Simulation summary

crystal  space group  theory  remark  maximum zone-center phonon frequency (no LO-TO splitting) [cm^-1]
orthorhombic Sc$_2$TeSe$_2$  No. 71  r2SCAN+rVV10  without LO-TO splitting  258